Calculated properties

Crystal & System & Functional & Remark & ¹⁷⁷Hf isotropic hyperfine parameter a_iso [MHz] & ¹⁷⁷Hf anisotropic hyperfine parameter b (A∥ = a + 2b) [MHz] \\
\hline
m-HfO2 & N–In complex (N_O–In_Hf), charge +3, spin 1/2, on the O site with 3 Hf at a mean 2.08 Å, about C1 symmetry, nucleus: Hf with 6 O at 2.06 to 2.16 Å and 1 N at 2.43 Å, 2.43 Å from the atom with the most spin & HSE06 & the isotropic part lacks core polarization & -8.49 & -0.78 \\